Calculations on Ag on Sn's site in rutile SnO2 [P42/mnm] (charge 0, spin 1/2, about C2h symmetry, nucleus: Ag with 6 O at 2.02 to 2.17 Å, part of the defect and with the most spin) with PBEsol on HSE06 geometries (remark: transition-metal guests' couplings missed their lab check; the orbital term is left out, and may be large) yield an axial ¹⁰⁷Ag hyperfine coupling b (A∥ = a + 2b) of -22.6 MHz.
Calculations on Ag_Hf in HfZrO₄ [#7] (polar orthorhombic phase, Hf and Zr in alternate (001) planes, charge +1, spin 1, about C1 symmetry, nucleus: Ag with 5 O at 1.98 to 2.52 Å, part of the defect, 2.52 Å from the atom with the most spin) with DD-PBE0 on HSE06 geometries (remark: transition-metal guests' couplings missed their lab check; a lower, rearranged state exists; the orbital term is left out, and may be large) yield an axial ¹⁰⁷Ag hyperfine coupling b (A∥ = a + 2b) of -2.92 MHz.